Computed values

Task: estimate the DFT (r2SCAN) result for Hf2Ti3Ni2 in C2/m.
Answer: stiffness matrix element C44 64.1 GPa, stiffness matrix element C55 37.4 GPa, stiffness matrix element C66 73.8 GPa, stiffness matrix element C15 2.0 GPa, stiffness matrix element C25 -9.6 GPa and stiffness matrix element C35 25.3 GPa